We ran HSE06 hybrid DFT on a regular Si-Si bond with added NH near the interface of SiO2 on Si0.5Ge0.5(001) strained to Si (1.6 Å from interface 1 on the Si₀.₅Ge₀.₅ side) (remark: one site in one model) and found that its net spin moment (charge state 0) is 0.00 μB. We ran HSE06 hybrid DFT on the O interstitial at SiO₂/polar Al₀.₂₅Ga₀.₇₅N interfaces (0.4 Å into the amorphous SiO2 from interface 2, the N face, (000-1), of Al0.25Ga0.75N against SiO2, bonded to 1 N + 1 Si at charge +1, bonded to 1 Al + 1 Ga + 1 Si at charge -2) (remark: one site in one model) and found that its net spin moment (charge state +1) is 1 μB, its length of the O atom's shortest bond, to N (charge state +1) is 1.478 Å, its intrinsic atomic orbital (IAO) charge of the O atom (charge state +1) is -0.56 e and its largest Hirshfeld spin of one atom, on N (charge state +1) is 0.76 μB. We ran HSE06 hybrid DFT on interstitial H near the interface of HfO2/SiO2 on Si0.75Ge0.25(001) strained to Si (0.0 Å into the Si0.75Ge0.25 from interface 1, the upper (001) face of Si0.75Ge0.25 against SiO2, bonded to 1 Ge + 1 Si at charge +1, bonded to 1 Si at charge -1) (remark: one site in one model) and found that its net spin moment (charge state +1) is 0.00 μB, its length of the H atom's shortest bond, to Si (charge state +1) is 1.591 Å and its intrinsic atomic orbital (IAO) charge of the H atom (charge state +1) is -0.15 e. When an O vacancy near the interface of HfO2/SiO2 on Si(001) (model 2) (d = 3.1 Å on the amorphous HfO₂ side of interface 3 (second SiO₂/HfO₂ interface), coordinated by 3 Hf) is calculated with HSE06 hybrid DFT (remark: one site in one model), the net spin moment (charge state +2) is 0.00 μB and the shortest distance across the vacancy, Hf-Hf (charge state +2) is 3.20 Å. We ran HSE06 hybrid DFT on H_i in the interfacial region of Al₂O₃ on Ge(001) (interface 1 (upper (001) face of Ge, against Al₂O₃), 3.9 Å deep in Ge, 2 bonded Ge neighbours when charged +1, 1 when charged -1) (remark: one site in one model) and found that its net spin moment (charge state +1) is 0.00 μB, its length of the H atom's shortest bond, to Ge (charge state +1) is 1.661 Å and its intrinsic atomic orbital (IAO) charge of the H atom (charge state +1) is -0.10 e. We ran HSE06 hybrid DFT on DB_As + Cl (As back-bonded to 2 Ga and 1 In) near the Al₂O₃/In₀.₅Ga₀.₅As(110) interface (1.0 Å inside In₀.₅Ga₀.₅As from its lower (110) interface with Al₂O₃ (interface 2)) (remark: one site in one model; the passivant also bonds to other atoms) and found that its net spin moment (charge state 0) is 0.00 μB, its length of the Cl atom's shortest bond, to As (charge state 0) is 2.239 Å and its intrinsic atomic orbital (IAO) charge of the Cl atom (charge state 0) is -0.04 e. We ran HSE06 hybrid DFT on a vacant oxygen site near the boundary between the Al₂O₃ overlayer and gallium-terminated GaAs(001) (5.9 Å into the amorphous Al2O3 from interface 2, the lower cation-terminated (001) face of GaAs against Al2O3, at a site bonded to 3 Al) (remark: one site in one model) and found that its net spin moment (charge state +1) is 1 μB, its shortest distance across the vacancy, Al-Al (charge state +1) is 3.07 Å and its largest Hirshfeld spin of one atom, on Al (charge state +1) is 0.40 μB. We ran HSE06 hybrid DFT on interstitial H near the HfO₂/InP(001) interface, the InP being In-terminated (0.5 Å into the amorphous HfO2 from interface 2, the lower cation-terminated (001) face of InP against HfO2, bonded to 1 H at charge +1, bonded to 1 Hf + 1 In at charge -1) (remark: one site in one model) and found that its net spin moment (charge state -1) is 0.00 μB, its length of the H atom's shortest bond, to In (charge state -1) is 1.771 Å and its intrinsic atomic orbital (IAO) charge of the H atom (charge state -1) is -0.22 e. When interstitial O near the interface of amorphous Al2O3 on amorphous In3GaZn2O8 (2.3 Å into the amorphous Al2O3 from interface 1, bonded to 2 O at charge +2, bonded to 1 Al + 1 In + 1 Zn at charge -2) is calculated with HSE06 hybrid DFT (remark: one site in one model; the defect moves or rebonds away from this site), the net spin moment (charge state 0) is 0.00 μB, the length of the O atom's shortest bond, to Al (charge state 0) is 1.814 Å and the intrinsic atomic orbital (IAO) charge of the O atom (charge state 0) is -0.83 e. When the C-on-Si substitutional center near the interface of SiO₂ with the polar basal planes of 4H-SiC (Si-face (0001) 4H-SiC/a-SiO₂ interface 1, site 1.7 Å into the SiO₂, bonded to 4 O) is calculated with HSE06 hybrid DFT (remark: one site in one model), the net spin moment (charge state 0) is 0.00 μB, the length of the C atom's shortest bond, to O (charge state 0) is 1.375 Å and the intrinsic atomic orbital (IAO) charge of the C atom (charge state 0) is 0.78 e. When a silicon vacancy close to the Si(111)/SiO₂ interface (7.8 Å deep on the Si side of interface 2, 4 Si bonds at the site) is calculated with HSE06 hybrid DFT (remark: one site in one model), the net spin moment (charge state -1) is 1 μB, the shortest distance across the vacancy, Si-Si (charge state -1) is 2.71 Å and the largest Hirshfeld spin of one atom, on Si (charge state -1) is 0.23 μB. We ran HSE06 hybrid DFT on an O vacancy near the interface of amorphous Al₂O₃ on cubic bixbyite In₂O₃(001) (4.8 Å into bixbyite In₂O₃ from interface 2, site bonded to 4 In) (remark: one site in one model) and found that its net spin moment (charge state +1) is 1 μB, its shortest distance across the vacancy, In-In (charge state +1) is 3.53 Å and its largest Hirshfeld spin of one atom, on In (charge state +1) is 0.25 μB. We ran HSE06 hybrid DFT on a Si dangling bond (backed by three O) with added O near the interface of SiO2 on Si0.75Ge0.25(001) strained to Si (3.6 Å into the a-SiO₂ from interface 2) (remark: one site in one model; the passivant also bonds to other atoms) and found that its net spin moment (charge state -1) is 0.00 μB, its length of the O atom's shortest bond, to Si (charge state -1) is 1.625 Å and its intrinsic atomic orbital (IAO) charge of the O atom (charge state -1) is -0.94 e. When V_O near the interface of m-ZrO₂ (001) over amorphous SiO₂ (m-ZrO₂, 1.8 Å from interface 2, 3×Zr coordination) is calculated with HSE06 hybrid DFT (remark: one site in one model), the net spin moment (charge state -1) is 1 μB, the shortest distance across the vacancy, Zr-Zr (charge state -1) is 3.36 Å and the largest Hirshfeld spin of one atom, on Zr (charge state -1) is 0.33 μB. We ran HSE06 hybrid DFT on C on O's site with added F near the interface of amorphous HfO2 on amorphous InGaZnO4 (0.9 Å into the amorphous InGaZnO4 from interface 1) (remark: one site in one model) and found that its net spin moment (charge state +2) is 1 μB and its largest Hirshfeld spin of one atom, on C (charge state +2) is 0.35 μB. We ran HSE06 hybrid DFT on a vacant oxygen site near the boundary between amorphous SiO₂ and the (010) face of β-phase Ga₂O₃ (a-SiO₂ side, 0.4 Å from interface 1, local coordination 2 Ga + 1 Si) (remark: one site in one model) and found that its net spin moment (charge state +2) is 0.00 μB and its shortest distance across the vacancy, Ga-Ga (charge state +2) is 3.24 Å.